Crystal	Symmetry	Functional	Remark	Result
K₂Li₂TiS₄	C222, no. 21	DFT-PBEsol	-	hole eff. mass (directional harmonic avg.) 1.030 m_0
Cs₃TaSe₂Po₂	Fmm2, no. 42	DFT-PBEsol	doubtful	hole eff. mass (directional harmonic avg.) 1.063 m_0
AgAuZnGeSe4	I-4	N12-SX	-	hole eff. mass (directional harmonic avg.) 0.192 m_0
RbHgBiCl₆	P312, no. 149	DFT-r2SCAN	doubtful	hole eff. mass (directional harmonic avg.) 8.731 m_0
Mg2InPN4	Pmn21	DFT-r2SCAN	doubtful	hole eff. mass (directional harmonic avg.) 1.665 m_0
CsRb₂P	Fm3̄m, no. 225	SG4	-	hole eff. mass (directional harmonic avg.) 0.827 m_0; VRH shear modulus G 6.82 GPa; Young's modulus (Voigt–Reuss–Hill average) 17.71 GPa; C11 19.51 GPa; C12 12.32 GPa
ordered LaSBr₀.₅I₀.₅	Pmm2, no. 25	SG4	-	hole eff. mass (directional harmonic avg.) 0.759 m_0
Rb₂SrSnS₄	I4̄2m, no. 121	r2SCAN+D3(BJ)	doubtful	hole eff. mass (directional harmonic avg.) 0.929 m_0
K2CdPbO4	P2/m	mBJ	-	hole eff. mass (directional harmonic avg.) 1.903 m_0
NaAgCdGeSe4	I-4	DFT (LDA)	doubtful	hole eff. mass (directional harmonic avg.) 0.677 m_0
MgCd₃Zn₂Se₆	P3m1, no. 156	DFT-r2SCAN	-	hole eff. mass (directional harmonic avg.) 0.394 m_0
ScInW2O8	P-3m1	DFT-r2SCAN	doubtful	hole eff. mass (directional harmonic avg.) 3.977 m_0